| Crystal | Case | Method | Remark | Result |
|---|---|---|---|---|
| surface reaction CH3OH(ads) + Cl(ads) → CH3O(ads) + HCl(ads) on Rh(211) bearing 5.6 preadsorbed Cl per nm² | 1.07 nm² cell | harmonic transition-state theory on optB88-vdW//rev-vdW-DF2 | the same calculation in rev-vdW-DF2 missed its lab check on clean surfaces' barriers | log₁₀(k1/s⁻¹), forward step, per site with θ = 1 for each adsorbed reactant, T = 200 °C 3.1; log₁₀(k1/s⁻¹), forward step, per site with θ = 1 for each adsorbed reactant, T = 300 °C 4.8; log₁₀(k1/s⁻¹), forward step, per site with θ = 1 for each adsorbed reactant, T = 400 °C 5.9; log10 kb (s⁻¹ per site, unit coverages) at 300 °C 11.4 |
| the reaction CH3CHCH3* → CH3CCH3* + H* on Al-terminated NiAl(100) | - | harmonic transition-state theory on optB88-vdW//rev-vdW-DF2 | the same calculation in rev-vdW-DF2 missed its lab check on barriers | log10 kf(200 °C) in s⁻¹ 2.2; log10 kf(300 °C) in s⁻¹ 4.1; log10 kf(400 °C) in s⁻¹ 5.5; log10 kb (s⁻¹ per site, unit coverages) at 300 °C 3.1 |
| dissociation of adsorbed CHCHCCH into adsorbed CHCCHC and H on Ir(100) | - | harmonic transition-state theory on optB88-vdW//rev-vdW-DF2 | the same calculation in rev-vdW-DF2 missed its lab check on barriers | log10 kf(200 °C) in s⁻¹ 4.7; log10 kf(300 °C) in s⁻¹ 6.2; log10 kf(400 °C) in s⁻¹ 7.3; log10 kb (s⁻¹ per site, unit coverages) at 300 °C 7.1 |
| SiF3CH3* dissociation into CH3* and SiF3* on the Si/Ti-terminated Ti5Si3(0001) surface | - | harmonic transition-state theory on rev-vdW-DF2 | this method missed its lab check on barriers; the program warned about an electronic state | log10 kf(200 °C) in s⁻¹ 3.1; log10 kf(300 °C) in s⁻¹ 4.9; log10 kf(400 °C) in s⁻¹ 6.1; log10 kb (s⁻¹ per site, unit coverages) at 300 °C -3.9; log10 of the reactive sticking coefficient at 300 °C -0.5 |
| elementary step H2O* → OH* + H* on CH2CHCHCH2-covered Mo(110) with 1.8 preadsorbed CH2CHCHCH2 per nm² | 1.12 nm² cell | harmonic transition-state theory on rev-vdW-DF2 | this method missed its lab check on clean surfaces' barriers; the layer has a lower arrangement that the search missed | log10 kf(200 °C) in s⁻¹ 10.3; log10 kf(300 °C) in s⁻¹ 10.6; log10 kf(400 °C) in s⁻¹ 10.9; log10 kb (s⁻¹ per site, unit coverages) at 300 °C -2.5 |
| surface dissociation step CHN(CH)CH2CHN* + * → CHN(CH)CHCHN* + H* on Co/Si-terminated CoSi2(110) | - | harmonic transition-state theory on rev-vdW-DF2 | this method missed its lab check on barriers | log10 kf(200 °C) in s⁻¹ 5.4; log10 kf(300 °C) in s⁻¹ 6.8; log10 kf(400 °C) in s⁻¹ 7.8; log10 kb (s⁻¹ per site, unit coverages) at 300 °C 5.5 |
| reaction SiF* → F* + Si* on Si-terminated tetragonal WSi2(112) precovered with 12.1 O per nm² | 1.24 nm² cell | harmonic transition-state theory on rev-vdW-DF2 | this method missed its lab check on clean surfaces' barriers; the surface itself rearranges; the layer rearranges into a higher form than its reference, and a lower one may exist; an adsorbed state may be short-lived; may include a further rebuilding of the surface | log10 kf(200 °C) in s⁻¹ 7.2; log10 kf(300 °C) in s⁻¹ 8.1; log10 kf(400 °C) in s⁻¹ 8.8 |
| reaction (CH3)2NNH2* → CH3N(CH2)NH2* + H* on Ru(0001) precovered with 1.3 hfac per nm² | 1.59 nm² cell, hfac: hexafluoroacetylacetonate | harmonic transition-state theory on optB88-vdW//rev-vdW-DF2 | the same calculation in rev-vdW-DF2 missed its lab check on clean surfaces' barriers; may be too fast, as any rise to the separated fragments isn't counted | log10 kf(200 °C) in s⁻¹ 7.1; log10 kf(300 °C) in s⁻¹ 8.1; log10 kf(400 °C) in s⁻¹ 8.8 |
| Hf(CH3O)* → Hf* + CH3O* step on a HfSi(210) surface (b < c < a) terminated by Si | - | harmonic transition-state theory on rev-vdW-DF2 | this method missed its lab check on barriers; the saddle has no imaginary mode on a rigid slab | log10 kf(200 °C) in s⁻¹ -2.9; log10 kf(300 °C) in s⁻¹ -0.1; log10 kf(400 °C) in s⁻¹ 1.8; log10 kb (s⁻¹ per site, unit coverages) at 300 °C 7.7 |
| bond-breaking step CHCHCHCC* → CHCHCH* + C2* on η2-CuAl(001) (b < c < a) terminated in Al/Cu | - | harmonic transition-state theory on optB88-vdW//rev-vdW-DF2 | the same calculation in rev-vdW-DF2 missed its lab check on barriers; the surface itself rearranges | log10 kf(200 °C) in s⁻¹ 4.2; log10 kf(300 °C) in s⁻¹ 5.8; log10 kf(400 °C) in s⁻¹ 7.0; log10 kb (s⁻¹ per site, unit coverages) at 300 °C 7.3 |
| H transfer from H2O* to Me-amd* to form HMe-amd* and OH* on Co(0001) | HMe-amd: N,N'-dimethylacetamidine, Me-amd: N,N'-dimethylacetamidinate | harmonic transition-state theory on optB88-vdW//rev-vdW-DF2 | the same calculation in rev-vdW-DF2 missed its lab check on barriers | log₁₀(k1/s⁻¹), forward step, per site with θ = 1 for each adsorbed reactant, T = 200 °C 9.1; log₁₀(k1/s⁻¹), forward step, per site with θ = 1 for each adsorbed reactant, T = 300 °C 9.4; log₁₀(k1/s⁻¹), forward step, per site with θ = 1 for each adsorbed reactant, T = 400 °C 9.6; log10 kb (s⁻¹ per site, unit coverages) at 300 °C 9.9 |
| surface dissociation step CH3C(CH2)CH3* + * → CH3C(CH2)CH2* + H* on Hf/N-terminated HfN(100) | - | harmonic transition-state theory on optB88-vdW//rev-vdW-DF2 | the same calculation in rev-vdW-DF2 missed its lab check on barriers | log10 kf(200 °C) in s⁻¹ 4.1; log10 kf(300 °C) in s⁻¹ 5.6; log10 kf(400 °C) in s⁻¹ 6.6; log10 kb (s⁻¹ per site, unit coverages) at 300 °C -1.5; log10 of the reactive sticking coefficient at 300 °C -1.6 |
| the reaction CH2NC(CH3)NCH* → CHNC(CH3)NCH* + H* on Al/Ru-terminated RuAl(110) | - | harmonic transition-state theory on r2SCAN+rVV10//rev-vdW-DF2 | the same calculation in rev-vdW-DF2 missed its lab check on barriers; the slab's lower magnetic state isn't used | log10 kf(200 °C) in s⁻¹ 12.5; log10 kf(300 °C) in s⁻¹ 12.6; log10 kf(400 °C) in s⁻¹ 12.7; log10 kb (s⁻¹ per site, unit coverages) at 300 °C 7.4 |
| the reaction AlF2I* → AlF2* + I* on Al-terminated D023-ZrAl3(110) | - | harmonic transition-state theory on r2SCAN+rVV10//rev-vdW-DF2 | the same calculation in rev-vdW-DF2 missed its lab check on barriers | log10 kf(200 °C) in s⁻¹ 11.7; log10 kf(300 °C) in s⁻¹ 11.9; log10 kf(400 °C) in s⁻¹ 12.0; log10 kb (s⁻¹ per site, unit coverages) at 300 °C 11.6; log10 of the reactive sticking coefficient at 300 °C 0.0 |
| SiH3N(CH3)2(ads) → N(CH3)2(ads) + SiH3(ads) on Si-terminated MoSi2(112) (tetragonal phase) precovered with 8.1×10¹⁴ CO per cm² | 1.24 nm² cell | harmonic transition-state theory on optB88-vdW//rev-vdW-DF2 | the same calculation in rev-vdW-DF2 missed its lab check on clean surfaces' barriers; the surface itself rearranges; the layer rearranges into a lower form than its reference; the layer has a lower arrangement that the search missed; counts from the reactant's rearranged layer; the top may be too high, as its layer is in a higher form than the reactant's; may include a further rebuilding of the surface; may be too fast, as any rise to the separated fragments isn't counted | log10 kf(200 °C) in s⁻¹ -18.9; log10 kf(300 °C) in s⁻¹ -13.9; log10 kf(400 °C) in s⁻¹ -10.3 |
| elementary step SiHI2* → SiI2* + H* on the Si-terminated (110) surface of Mo3Si at a preadsorbed Si coverage of 11.8 nm⁻² | 1.35 nm² cell | harmonic transition-state theory on rev-vdW-DF2 | this method missed its lab check on clean surfaces' barriers | log10 kf(200 °C) in s⁻¹ 5.7; log10 kf(300 °C) in s⁻¹ 6.9; log10 kf(400 °C) in s⁻¹ 7.8 |